Compound, Space group, Method, Result
HgSb2O6, P-31m, "a calculation of effective masses (r²SCAN on HSE06's structure, without spin-orbit coupling)", average hole effective mass 1.18 mₑ; electron density-of-states effective mass 0.22 mₑ; electron effective mass in the lightest direction 0.22 mₑ; electron effective mass in the heaviest direction 0.23 mₑ; energy separation to the next conduction band at the CBM 4.99 eV; hole DOS mass 7.20 mₑ
Cd3(BO3)2, R-3c, "r²SCAN+rVV10, averaged at 300 K", average hole effective mass 6.22 mₑ
InI, "Fm-3m, cubic", "r²SCAN+rVV10, averaged at 300 K", average hole effective mass 0.24 mₑ
Ta2SnZnO8, "P2, monoclinic", "r²SCAN, averaged at 300 K", average hole effective mass 4.02 mₑ
ZnCaAsH, "P4/nmm, tetragonal", "r²SCAN, averaged at 300 K", average hole effective mass 0.82 mₑ
CsGeIBr2, "Cmcm, orthorhombic", "r²SCAN+rVV10, averaged at 300 K", average hole effective mass 0.11 mₑ
TeS, "P3221, trigonal", "r²SCAN, averaged at 300 K", average hole effective mass 0.73 mₑ
Mg2Sb, P-3m1, "r²SCAN+rVV10, averaged at 300 K", average hole effective mass 0.25 mₑ
CdTlBO3, "P213, cubic", "a calculation of effective masses (r²SCAN on HSE06's structure, without spin-orbit coupling)", average hole effective mass 3.80 mₑ; electron density-of-states effective mass 10.08 mₑ; electron effective mass in the lightest direction 2.19 mₑ; electron effective mass in the heaviest direction 2.19 mₑ; energy separation to the next conduction band at the CBM 0.00 eV; hole DOS mass 13.36 mₑ
chalcopyrite AgAlS2, I-42d, "a calculation of effective masses (r²SCAN on HSE06's structure, without spin-orbit coupling)", average hole effective mass 2.25 mₑ; electron density-of-states effective mass 0.25 mₑ; electron effective mass in the lightest direction 0.25 mₑ; electron effective mass in the heaviest direction 0.25 mₑ; energy separation to the next conduction band at the CBM 0.74 eV; hole DOS mass 6.14 mₑ
Sc2SrS4, "Cmcm, orthorhombic", "a calculation of effective masses (r²SCAN on HSE06's structure, without spin-orbit coupling)", average hole effective mass 1.04 mₑ; electron density-of-states effective mass 0.69 mₑ; electron effective mass in the lightest direction 0.35 mₑ; electron effective mass in the heaviest direction 1.34 mₑ; energy separation to the next conduction band at the CBM 0.35 eV; hole DOS mass 1.28 mₑ
MoTeSe, "P63mc, hexagonal", "a calculation of effective masses (r²SCAN on HSE06+D3's structure, without spin-orbit coupling)", average hole effective mass 1.02 mₑ; electron density-of-states effective mass 1.59 mₑ; electron effective mass in the lightest direction 0.44 mₑ; electron effective mass in the heaviest direction 0.50 mₑ; energy separation to the next conduction band at the CBM 0.85 eV; hole DOS mass 1.14 mₑ
HfSrS3, "Pnma, orthorhombic", "r²SCAN+rVV10, averaged at 300 K", average hole effective mass 0.59 mₑ
GeCl2, "P41212, tetragonal", "r²SCAN, averaged at 300 K", average hole effective mass 0.62 mₑ
HgSe2C2N2, "P21/c, monoclinic", "r²SCAN+D4, averaged at 300 K", average hole effective mass 1.36 mₑ
Li5CdO3, P2/m, "a calculation of effective masses (r²SCAN on HSE06's structure, without spin-orbit coupling)", average hole effective mass 0.64 mₑ; electron density-of-states effective mass 1.87 mₑ; electron effective mass in the lightest direction 0.53 mₑ; energy separation to the next conduction band at the CBM 1.42 eV; hole DOS mass 1.63 mₑ; m_h* along the lightest direction 0.23 mₑ